Simulation summary

compound; case; theory; remark; relative energy of the final state (zero: separated neutral dangling bond and H2 gas molecule) [eV]
C_2O≡Si• near the interface of SiO2 on 3C-SiC(001); 0.8 Å into the 3C-SiC from interface 1, total charge 0, reaction: Si• + H2 → Si-H + H; r2SCAN; "one path at one site in one model; the products have a lower arrangement; the same calculation in HSE06 missed its lab check"; 1.46